First-principles data

1. Rh adatom on O-precovered Rh(211) (15.0 O/nm²), 1.07 nm² cell: optB88-vdW//rev-vdW-DF2 (remark: the same calculation in rev-vdW-DF2 missed its lab check on clean surfaces; the surface itself rearranges; the layer rearranges into a higher form than its reference, and a lower one may exist; the search may have missed a lower arrangement of the layer) formation energy relative to the Rh bulk phase 0.26 eV, ΔE_ads relative to the clean surface (positive = weaker adsorption) -0.12 eV
2. interstitial O in amorphous In-Ga oxide (In:Ga = 3:1), at a site where it rests at charge 0 as a peroxide ion, with O bonded to Ga at 2.07 Å, In at 2.25 Å, In at 2.61 Å, and O bonded to In at 2.05 Å, In at 2.19 Å, Fermi level at the conduction band minimum, against ½O2: HSE06 (relaxed in HSE06) (remark: a learned potential made the glass; not checked against measurements, and a related check on crystals missed; one site in one model; includes a lasting rearrangement of the glass) E_form, charge state -2 -0.15 eV
3. fluorine-on-oxygen substitutional defect in amorphous indium-gallium-zinc oxide (In:Ga:Zn molar ratio of 1:1:4), at an O site originally bonded to Ga at 1.82 Å, Zn at 1.90 Å, Zn at 1.94 Å, Fermi level at the conduction band minimum, against ½F2 and ½O2: HISS (remark: a learned potential made the glass; not checked against measurements; one site in one model) E_form, charge state +1 -0.19 eV
4. Al(C2H5)Cl adsorbed on Al-terminated D023-ZrAl3(110): optB88-vdW//rev-vdW-DF2 (remark: the same calculation in rev-vdW-DF2 missed its lab check) ΔE_f [Al(s), CH4(g), HCl(g), H2(g) reference] -1.08 eV
5. interstitial H near the interface of SiO2 on relaxed Si0.25Ge0.75(001), 1.2 Å into the amorphous SiO2 from interface 2, bonded to 1 Ge at charge +1, bonded to 1 Si at charge -1, Fermi level at the VBM of Si0.25Ge0.75, against H2 molecules: HSE06 (remark: one site in one model; its rebonding leaves an atom further out short of a bond; not checked against measurements) E_form(q = 0) 1.32 eV
6. Al(N(CH3)2)(dmap) adsorbed on Al-terminated NiAl(100), dmap: 1-dimethylamino-2-propoxide: r2SCAN+rVV10//rev-vdW-DF2 (remark: the same calculation in rev-vdW-DF2 missed its lab check) formation energy with Al(s), CH4(g), H2O(g), NH3(g) and H2(g) as reference species 2.66 eV
7. TaBr/Al-terminated Al3Ta(110) with an I precoverage of 2.9 nm⁻², 1.4 nm² cell: optB88-vdW//rev-vdW-DF2 (remark: the same calculation in rev-vdW-DF2 missed its lab check on clean surfaces; an adsorbed state may be short-lived) formation energy referenced to solid Ta and gas-phase HBr and H2 -0.87 eV, ΔE_ads relative to the clean surface (positive = weaker adsorption) -0.50 eV
8. near-interface V_Ga, fully strained (pseudomorphic) Al0.5Ga0.5N on GaN(0001), 1.6 Å into the GaN from interface 2, the N face, (000-1), of GaN against Al0.5Ga0.5N, at a site bonded to 4 N, Fermi level at the VBM of GaN, against α-Ga: HISS (remark: one site in one model; the defect moves or rebonds away from this site; a hybrid's energy for a metal is a doubtful reference; not checked against measurements) E_form(q = +4) 4.51 eV, E_form(q = +2) 6.28 eV
9. SiH2CH3 adsorbed on Si-terminated MnP-type RhSi(011) (axes b < a < c) precovered with 12.6 Si per nm², 1.58 nm² cell: optB88-vdW//rev-vdW-DF2 (remark: the same calculation in rev-vdW-DF2 missed its lab check on clean surfaces; the search may have missed a lower arrangement of the layer) ΔE_form with CH4, SiH4 and H2 gases as the energy reference -0.55 eV, ΔE_ads relative to the clean surface (positive = weaker adsorption) 0.38 eV
10. Al(CH3)* on C-precovered Al-terminated γ-TiAl(110) (11.0 C per nm²), 1.37 nm² cell: RPBE//rev-vdW-DF2 (remark: the same calculation in rev-vdW-DF2 missed its lab check on clean surfaces; the surface itself rearranges; the layer rearranges into a lower form than its reference; may include a further rebuilding of the surface) formation energy referenced to solid Al and gas-phase CH4 and H2 -0.68 eV, ΔE_ads relative to the clean surface (positive = weaker adsorption) -0.65 eV
11. CHOH on Ir(211) in the presence of preadsorbed Cp (1.6 × 10¹⁴ cm⁻²), 1.82 nm² cell: RPBE//rev-vdW-DF2 (remark: the same calculation in rev-vdW-DF2 missed its lab check on clean surfaces) ΔE_form with CH4, H2O and H2 gases as the energy reference 1.13 eV
12. MoBr on Br-precovered Mo(110) (6.2 Br/nm²), 1.12 nm² cell: r2SCAN+rVV10//rev-vdW-DF2 (remark: the same calculation in rev-vdW-DF2 missed its lab check on clean surfaces; an adsorbed state may be short-lived) formation energy referenced to solid Mo and gas-phase HBr and H2 -0.18 eV, ΔE_ads relative to the clean surface (positive = weaker adsorption) 0.87 eV
13. N_O near the a-Al2O3/a-InGa3Zn2O8 interface, 0.2 Å into the amorphous InGa3Zn2O8 from interface 1, at a site bonded to 1 Al + 1 Ga + 1 Zn, Fermi level at the VBM of amorphous InGa3Zn2O8, against N2 molecules and O2 molecules: r2SCAN (remark: one site in one model; a nearby site is lower; a lower state of another sort isn't counted; includes a wider rearrangement of the stack; not converged with the cell's size; not checked against measurements) E_form(q = +3) 1.28 eV
14. H_i near the amorphous-SiO2/β-Ga2O3(010) heterointerface, 2.1 Å into the β-Ga2O3 from interface 2, bonded to 1 O at charge +1, bonded to 1 O at charge -1, Fermi level at the VBM of β-Ga2O3, against H2 molecules: r2SCAN (remark: one site in one model; the H stays a proton, with its electrons on the stack's own atoms; not checked against measurements) E_form(q = -1) 3.61 eV
15. CH2CHCH2 on the Ni-terminated (100) surface of δ-Ni2Si (axes b < a < c) bearing 11.5 Si atoms per nm², 1.05 nm² cell: r2SCAN+rVV10//rev-vdW-DF2 (remark: the same calculation in rev-vdW-DF2 missed its lab check on clean surfaces; the surface itself rearranges) formation energy relative to CH4(g) and H2(g) 1.70 eV, ΔE_ads relative to the clean surface (positive = weaker adsorption) -0.47 eV
16. near-interface V_O for SiO2 on polar 4H-SiC faces, model 3, 5.2 Å into the amorphous SiO2 from interface 2, the C face, (000-1), of 4H-SiC against SiO2, at a site bonded to 2 Si, Fermi level at the VBM of 4H-SiC, against O2 molecules: HSE06 (remark: one site in one model; not converged with the cell's size; not checked against measurements) E_form(q = +2) 4.56 eV